DFT results

Q: What does r2SCAN+rVV10 give for K2AgCoF6 (R-3)?
A: The ΔHf is -2.42 eV atom⁻¹.

Task: estimate the r²SCAN result for trigonal Ba2(IO3)(OH)3 (P31m).
Answer: electronic contribution to the dielectric constant 3.36

Task: estimate the r²SCAN result for trigonal Li3Sc(BO3)2 (P-3).
Answer: electronic contribution to the dielectric constant 2.98, wavenumber of the softest optical phonon 152 cm⁻¹, highest zone-centre phonon wavenumber with the longitudinal-optical (LO) correction 1394 cm⁻¹ and reciprocal effective permittivity for polarons (1/ε∞ − 1/ε0) 0.241

Task: estimate the r2SCAN+rVV10 result for trigonal LiGeAsTe3 (P3m1).
Answer: magnetic moment 0.00 μB per atom